Formula  Theory  Remark  Result
P42/mnm MgF2 (100)/P4/nmm BaHfN2 (001), fit 2  r²SCAN+rVV10 with HSE06 band edges  -  VBO (MgF2 − BaHfN2) -8.69 eV; CBO (MgF2 − BaHfN2) -1.20 eV
Pbam PbZrO3 (001)/Ima2 Sr2In2O5 (100)  r²SCAN+rVV10 with HSE06 band edges  -  VBO (PbZrO3 − Sr2In2O5) -2.57 eV; CBO (PbZrO3 − Sr2In2O5) -1.34 eV
R-3m RbSmSe2(10-11) on I4/mmm Ba2SnO4(001)  r²SCAN+rVV10 with HSE06 band edges  4f levels left out  VBO (RbSmSe2 − Ba2SnO4) 0.0235 eV; CBO (RbSmSe2 − Ba2SnO4) -1.89 eV
Pnma LaYO3 (110)/I-42d MgGeP2 (100)  r²SCAN+rVV10 with HSE06 band edges  -  VBO (LaYO3 − MgGeP2) -2.24 eV; CBO (LaYO3 − MgGeP2) 2.03 eV